Simulation summary

According to r²SCAN, N on O's site next to a vacancy of O in HfZrO4 (Pc) (polar orthorhombic phase, Hf and Zr in alternate (001) planes, charge -1, on the O site with 2 Hf at 2.12 to 2.24 Å and 2 Zr at 2.15 to 2.26 Å and the O site with 2 Hf at 2.13 to 2.25 Å and 2 Zr at 2.13 to 2.26 Å) (remark: such values missed their lab check, which had only other elements; the frozen core may make Hf's shifts 10 to 20% too large) has an initial-state Hf 4f core-level shift ΔE$_B$ with respect to the perfect crystal for the atom at 1.7 Å from the defect centre of -0.51 eV and an initial-state Hf 4f core-level shift ΔE$_B$ with respect to the perfect crystal for the atom at 1.8 Å from the defect centre of -0.73 eV.
At the r²SCAN level, Ag at the Hf position in monoclinic HfO$_2$ (P2$_1$/c, #14) (in the q = -1 charge state) (remark: such values missed their lab check, which had only other elements) shows an initial-state Hf 4f core-level shift ΔE$_B$ with respect to the perfect crystal for the atom at 3.0 Å from the defect centre of -0.05 eV, an initial-state Hf 4f core-level shift ΔE$_B$ with respect to the perfect crystal for the atom at 3.3 Å from the defect centre of -0.08 eV, an initial-state Hf 4f core-level shift ΔE$_B$ with respect to the perfect crystal for the atom at 3.5 Å from the defect centre of -0.40 eV, a mean Hf 4f BE shift vs. defect-free bulk in the initial-state approximation (2 atoms 3.6 Å from the defect centre, lower-valued of 2 groups at this distance) of -0.29 eV, a Hf 4f BE(defective) − BE(pristine), initial state only, single atom, higher-valued of 2 kinds of site at 3.6 Å from the defect centre of -0.17 eV and an initial-state Hf 4f core-level shift ΔE$_B$ with respect to the perfect crystal for the atom at 3.9 Å from the defect centre of -0.54 eV.